| crystal | system | theory | remark | result |
|---|---|---|---|---|
| amorphous multicomponent oxide with In, Ga and Zn cations in a mole ratio of 2:1:1 | O atom (bonded to 2 In and 2 Zn; 2.88 Å from the defect) at an O vacancy holding one H (charge -1; as H on metal; the missing O was bonded to 2 In and 1 Ga; nearest metals In at 1.9 Å, Ga at 2.1 Å, In at 2.3 Å, Zn at 2.7 Å and Zn at 3.2 Å) | r2SCAN | such values missed their lab check; a learned potential made the glass; it may ionize in a larger cell; metals trap two of the electrons, and in HSE06 such forms are almost never as stable as charge +1 | quadrupole coupling C_Q of ¹⁷O 1.94 MHz; field-gradient asymmetry η 0.33 |
| a-InGaZnO4 (cooling rate 3 K/ps) | O atom (bonded to 2 In and 2 Ga; 2.11 Å from the defect) at an O vacancy holding two H (charge 0; as two H on metals; the missing O was bonded to 3 Ga; nearest metals Ga at 1.6 Å, Ga at 2.1 Å, Ga at 2.8 Å, Ga at 2.9 Å and Zn at 3.3 Å) | HSE06 on r2SCAN geometries | such values missed their lab check; a learned potential made the glass; includes a lasting rearrangement of the glass | quadrupole coupling C_Q of ¹⁷O -2.23 MHz |
| a-InGaO (In:Ga = 1:1) | O atom (bonded to 2 In and 1 Ga; 3.77 Å from the defect) at an O vacancy (charge +2; the missing O was bonded to 2 In and 1 Ga; nearest metals In at 2.1 Å, In at 2.4 Å, Ga at 2.6 Å, Ga at 3.6 Å and In at 3.7 Å) | r2SCAN | such values missed their lab check; a learned potential made the glass; includes a lasting rearrangement of the glass | quadrupole coupling C_Q of ¹⁷O 5.65 MHz; field-gradient asymmetry η 0.55 |
| amorphous Ga-Zn oxide (Ga:Zn = 2:1) | O atom (bonded to 3 Ga at 1.83 to 1.98 Å) (the higher in coupling of 2 such), defect-free, quenched sample 2 | r2SCAN with semicore states | such values missed their lab check; a learned potential made the glass | quadrupole coupling C_Q of ¹⁷O 5.79 MHz |
| a-GaZnO (Ga:Zn = 1:2) | O atom (bonded to 1 Ga and 2 Zn; to 1 Ga and 3 Zn without the defect; 3.08 Å from the defect) at an O vacancy (charge +2; the missing O was bonded to 2 Ga and 2 Zn; nearest metals Ga at 2.1 Å, Zn at 2.4 Å, Zn at 2.8 Å, Ga at 3.0 Å and Zn at 3.4 Å) | HSE06 on r2SCAN geometries | such values missed their lab check; a learned potential made the glass; includes a lasting rearrangement of the glass | quadrupole coupling C_Q of ¹⁷O 2.99 MHz |
| amorphous In-Zn oxide (In:Zn = 1:3) | O atom (bonded to 3 Zn; 3.72 Å from the defect) at interstitial H (charge -1; as a hydroxyl; nearest metals Zn at 2.4 Å, Zn at 2.4 Å, In at 2.5 Å, In at 2.6 Å and Zn at 3.4 Å) | r2SCAN | such values missed their lab check; a learned potential made the glass; it may ionize in a larger cell; metals trap two of the electrons, and in HSE06 such forms are almost never as stable as charge +1; the sign means little, as η is near 1 | quadrupole coupling C_Q of ¹⁷O 3.14 MHz; field-gradient asymmetry η 1 |
| amorphous In-Ga-Zn oxide (In:Ga:Zn = 1:1:4) | O atom (bonded to 1 In, 1 Ga and 1 Zn; 3.34 Å from the defect) at an O vacancy holding one H (charge -1; as H on metal; the missing O was bonded to 1 In and 2 Zn; nearest metals Zn at 1.9 Å, Zn at 1.9 Å, In at 2.5 Å, Zn at 3.0 Å and Ga at 3.1 Å) | LAK on r2SCAN geometries | such values missed their lab check; a learned potential made the glass; metals trap two of the electrons, and in HSE06 such forms are almost never as stable as charge +1; includes a lasting rearrangement of the glass | quadrupole coupling C_Q of ¹⁷O 4.19 MHz |
| amorphous multicomponent oxide with In, Ga and Zn cations in a mole ratio of 3:1:2 | O atom (bonded to 3 In and 1 Ga; 3.06 Å from the defect) at an O vacancy (charge 0; the missing O was bonded to 1 In, 1 Ga and 2 Zn; nearest metals Ga at 1.7 Å, Zn at 1.8 Å, Zn at 1.9 Å, In at 2.6 Å and Ga at 3.3 Å) | LAK on r2SCAN geometries | such values missed their lab check; a learned potential made the glass | quadrupole coupling C_Q of ¹⁷O 2.91 MHz |
| amorphous multicomponent oxide with In, Ga and Zn cations in a mole ratio of 1:1:2 | O atom (bonded to 1 Ga and 3 Zn; 2.61 Å from the defect) at interstitial H (charge -1; as H on metal; nearest metals Ga at 1.6 Å, Zn at 1.9 Å, Zn at 2.3 Å, In at 3.0 Å and Zn at 3.2 Å) | LAK on r2SCAN geometries | such values missed their lab check; a learned potential made the glass; usually not the lowest form at this charge; includes a lasting rearrangement of the glass | quadrupole coupling C_Q of ¹⁷O -4.17 MHz |
| a-InZnO (In:Zn = 2:1) | O atom (bonded to 3 In and 1 Zn at 1.93 to 2.30 Å), defect-free, quenched sample 2 | r2SCAN with semicore states | such values missed their lab check; a learned potential made the glass | quadrupole coupling C_Q of ¹⁷O -2.18 MHz |
| amorphous In-Ga-Zn oxide (In:Ga:Zn = 4:2:3) | O atom (bonded to 1 In, 1 Ga and 1 Zn; 3.92 Å from the defect) at interstitial H (charge -1; as a hydroxyl; nearest metals Zn at 2.3 Å, Zn at 2.3 Å, Zn at 2.5 Å, In at 2.7 Å and In at 3.1 Å) | r2SCAN | such values missed their lab check; a learned potential made the glass; it may ionize in a larger cell; metals trap two of the electrons, and in HSE06 such forms are almost never as stable as charge +1 | quadrupole coupling C_Q of ¹⁷O 4.28 MHz; field-gradient asymmetry η 0.32 |
| Ga2O3 (amorphous) | O atom (neighbours Ga at 1.96 Å (which has 5 O), Ga at 1.97 Å (5 O), Ga at 2.01 Å (6 O); 2.62 Å from the defect) at interstitial H (charge -1; as H on metal; nearest metals Ga at 1.5 Å, Ga at 3.0 Å, Ga at 3.1 Å, Ga at 3.1 Å and Ga at 3.2 Å) | LAK on r2SCAN geometries | such values missed their lab check; a learned potential made the glass; usually not the lowest form at this charge | quadrupole coupling C_Q of ¹⁷O 4.57 MHz; field-gradient asymmetry η 0.34 |